Computed values

With PBE, we obtain for SrZrSi2 (Amm2) (+1% (001) biaxial strain, out-of-plane dimension fixed) a D(EF) of 0.523 states/eV per atom and a mean magnitude of the group velocity on the Fermi surface of 3.914 10⁵ m/s.
Calculations on KSrCl3 (P4/mbm) with PET-OMAD-S (machine-learned potential) yield a C44 of 7.86 GPa and a Poisson's ratio νH in the Hill approximation of 0.322.
Calculations on WMoSe2Te2 (P3m1) with rev-vdW-DF2 yield a directionally averaged hole effective mass (harmonic mean) of 1.145 m₀.
Calculations on Mg2AuCu3 (R-3m) (under biaxial strain of +1.5% in the (0001) plane) with SevenNet-l3i5 (machine-learned potential) yield a mean atomic volume of 16 Å³ per atom.